Computed values

## TaB2 deposited on CdSe(0001)
DFT (r2SCAN) results
interface energy: 0.974 J/m²

## P-3m1 BaMg2As2(0001) on P-3m1 La2O3(0001)
r2SCAN+rVV10 results
W_sep: 1.06 J/m²
shortest interatomic distance across the interface: 2.01 Å
interface dipole (ID): 0.648 eV

## HfNi4Be2Si2 in P4/mmm
DFT (r2SCAN) results
mass per unit volume: 8.00 g/cm^3
formation energy with respect to competing phases: 44 meV/atom
cohesive energy (E_coh): 5.26 eV per atom
D(EF): 0.49 per eV per atom

## Fm-3m Ni(111) on top of P3_112 V6C5(0001)
r2SCAN+rVV10 results
W_sep: 5.05 J/m²
shortest interatomic distance across the interface: 1.85 Å
CPD: -0.679 eV

## Fm-3m NaF(100) on top of C2/m MgV2O6(001)
r2SCAN+rVV10 results
W_sep: 0.586 J/m²
shortest interatomic distance across the interface: 2.08 Å
interface dipole (ID): -1.71 eV

## Cu3Au-type Pt3In, partner: SrTiO3(001), face: (1 1 0)
r2SCAN+rVV10 results
work of adhesion to the SrTiO3(001) surface from r2SCAN with the rVV10 van der Waals correction: 1.82 J/m²
adhesion-to-cohesion ratio for contact with SrTiO3(001) at the r²SCAN-rVV10 level: 0.43

## Fm-3m Xe(111)/R-3m RbLaSe2(0001)
r2SCAN+rVV10 with HSE06 band edges results
VBO (film − the substrate): -5.26 eV
CBO (film − the substrate): -1.16 eV

## Fm-3m NaCl(100)/P2_1/c Pb2O3(10-1), lattice match 2
r2SCAN+rVV10 with HSE06 band edges results
VBO (film − the substrate): -1.53 eV
CBO (film − the substrate): 3.17 eV